Calculated properties

S-substituted reconstructed clean monoclinic HfO₂(001), with 11.4 S per nm² on O sites, recoil ejection of Hf from the surface, kick along the outward normal to the Hf atom, which has 2 Hf-O and 5 Hf-S bonds to the surface and lies 1.36 Å below the highest atom, 1.06 nm² cell at 0 K by r²SCAN molecular dynamics (remark: not checked against measurements; it probably has to squeeze past another atom; from the kinematics of one elastic head-on hit from behind, so not a sputtering threshold) -> minimum He ion energy to give the threshold recoil 240 eV, minimum Ne ion energy to give the threshold recoil 56.5 eV, minimum Ar ion energy to give the threshold recoil 34.5 eV, minimum Kr ion energy to give the threshold recoil 23.7 eV, minimum Xe ion energy to give the threshold recoil 21.1 eV, minimum electron energy to give the threshold recoil 895 keV
amorphous SiO₂ with surface OH, after rearrangement, recoil ejection of Si from the surface, kick along the outward normal to the Si atom and not to its ligands, which has 4 Si-O bonds to the surface or its ligands and lies 2.57 Å below the highest atom, 1.45 nm² cell at 0 K by r²SCAN molecular dynamics (remark: not checked against measurements; it passes close to another atom; a learned potential made the glass; from the kinematics of one elastic head-on hit from behind, so not a sputtering threshold) -> minimum He ion energy to give the threshold recoil 67.0 eV, minimum Ne ion energy to give the threshold recoil 30.1 eV, minimum Ar ion energy to give the threshold recoil 30.2 eV, minimum Kr ion energy to give the threshold recoil 38.9 eV, minimum Xe ion energy to give the threshold recoil 50.4 eV, minimum electron energy to give the threshold recoil 291 keV
TiN(100) slab, bare before N was replaced by 2 O at 11.2 per nm², recoil ejection of O from the surface, kick along the outward normal to the O atom, which has 2 O-Ti bonds to the surface and lies 0.08 Å below the highest atom, 0.71 nm² cell at 0 K by r²SCAN molecular dynamics (remark: not checked against measurements; from the kinematics of one elastic head-on hit from behind, so not a sputtering threshold) -> minimum He ion energy to give the threshold recoil 17.2 eV, minimum Ne ion energy to give the threshold recoil 11.2 eV, minimum Ar ion energy to give the threshold recoil 13.5 eV, minimum Kr ion energy to give the threshold recoil 20.5 eV, minimum Xe ion energy to give the threshold recoil 28.4 eV, minimum electron energy to give the threshold recoil 74.8 keV
initially bare cubic TaN(100), then modified (N replaced by O: 7.8 per nm²), recoil ejection of O from the surface, kick along the outward normal to the O atom, which has 2 O-Ta bonds to the surface and is outermost, 0.77 nm² cell at 0 K by r²SCAN molecular dynamics (remark: not checked against measurements; from the kinematics of one elastic head-on hit from behind, so not a sputtering threshold) -> minimum He ion energy to give the threshold recoil 14.1 eV, minimum Ne ion energy to give the threshold recoil 9.15 eV, minimum Ar ion energy to give the threshold recoil 11.1 eV, minimum Kr ion energy to give the threshold recoil 16.8 eV, minimum Xe ion energy to give the threshold recoil 23.3 eV, minimum electron energy to give the threshold recoil 62.0 keV